{"compound": "tungsten hemicarbide", "space_group": "No. 162", "system": "silver diffusion by exchange with a vacancy, on W's site, paired with a vacancy of W, rich limits set by the pure elements or spontaneous vacancies, ignoring other compounds", "method": "r2SCAN", "remark": "this method missed its lab check; diffusion in real samples may be far faster", "activation energy of diffusion with equilibrium vacancies, W-rich [eV]": 4.29, "activation energy of diffusion with equilibrium vacancies, C-rich [eV]": 4.25}
{"compound": "organosilicate glass (SiCOH) with 25% of the bridging O atoms replaced by CH₂ (Si₃₂C₁₆O₄₈H₃₂ supercell)", "system": "reaction Si-O + NH3 → Si-NH2 + H-O of one molecule with one Si-O bond, lowest found in a search over such bonds", "method": "PBE0-D3(BJ) on r2SCAN+rVV10 geometries", "remark": "barely checked against measurements; the glass is a bond-switching model; probably about 0.2 eV too low, to judge by coupled cluster on molecules", "transition-state energy relative to the gas-phase molecule and pristine glass [eV]": 1.15}
{"compound": "sinoite (disilicon dinitride oxide)", "system": "silicon vacancy, net spin 1 μB at charge +1 and 0 μB at charge 0", "method": "r2SCAN + one-dimensional multiphonon theory with HSE06 coupling", "remark": "from an extrapolated curve; near or past the s-wave limit, so it only shows fast capture; such values missed their lab check badly, and real capture can be far faster", "σ_p (direct multiphonon, 300 K, q = 0) [cm²]": 2.4e-14}
{"compound": "polar orthorhombic (Pca21) HfO2 with V on 12.5% of the cation sites and compensating vacancies on 3.12% of the cation sites", "system": "stress-free, one quasi-random Hf27V4O64 cell, uniform polarization reversal through the tetragonal structure", "method": "HSE06 on r2SCAN+rVV10 geometries", "remark": "not checked against measurements; the tetragonal structure is distorted", "energy barrier for polarization reversal [meV per formula unit]": 85.9}